First-principles data

| Formula | Space group | Functional | Bulk modulus B0 [GPa] |
|---|---|---|---|
| InNb₃O₉ | Cc, No. 9 | r2SCAN meta-GGA | 126 |
| In₃GaSb₄ | I4̄2m, No. 121 | r2SCAN+rVV10 | 48 |